{"compound": "Al3AsP2", "space_group": "#186", "method": "PET-MAD-S 1.6+D3(BJ) (machine-learned potential)", "lowest optical phonon frequency at Γ (imaginary shown as negative) [cm⁻¹]": 51.58, "average lattice thermal conductivity at 300 K [W m-1 K-1]": 61.89, "κ_L perpendicular to c at 300 K [W m-1 K-1]": 71.82, "κ_L along the c axis at 300 K [W m-1 K-1]": 42.03, "mean κ_lat of the monoisotopic crystal at T = 300 K [W m-1 K-1]": 61.89}
{"compound": "Be2STe", "space_group": "I-42d", "system": "+1.2% biaxial strain in the (001) plane", "method": "PBEsol", "lowest optical phonon frequency at Γ (imaginary shown as negative) [cm⁻¹]": 119.8, "ε_∞ (isotropic average)": 6.783, "orientationally averaged refractive index in the long-wavelength limit": 2.604, "refractive index difference n_e − n_o": -0.013}
{"compound": "Zr2InZn", "space_group": "P4/mmm", "method": "PET-OMAD-S (machine-learned potential)", "lowest optical phonon frequency at Γ (imaginary shown as negative) [cm⁻¹]": 100.2}
{"compound": "full-Heusler Fe2GeTi", "system": "on the lattice of TiFe2Si", "method": "LDA", "lowest optical phonon frequency at Γ (imaginary shown as negative) [cm⁻¹]": 289.5}
{"compound": "Br6LuNa3", "space_group": "#146", "method": "PBEsol", "lowest optical phonon frequency at Γ (imaginary shown as negative) [cm⁻¹]": 45.62, "ε_∞ (isotropic average)": 3.134, "orientationally averaged refractive index in the long-wavelength limit": 1.770, "refractive index difference n_e − n_o": 0.008}
{"compound": "Al7P2As3Sb2", "space_group": "R3m", "system": "-3% biaxial strain in the (10-10) plane", "method": "PBEsol", "lowest optical phonon frequency at Γ (imaginary shown as negative) [cm⁻¹]": 30.28}
{"compound": "wolframite InTaO4", "space_group": "P2/c", "system": "+2.25% shear strain between [100] and [010]", "method": "PBEsol", "lowest optical phonon frequency at Γ (imaginary shown as negative) [cm⁻¹]": 104.9, "ε_∞ (isotropic average)": 4.950, "orientationally averaged refractive index in the long-wavelength limit": 2.225}
{"compound": "CoCr2O6Sn", "space_group": "#146", "method": "HSE06", "lowest optical phonon frequency at Γ (imaginary shown as negative) [cm⁻¹]": 166.6}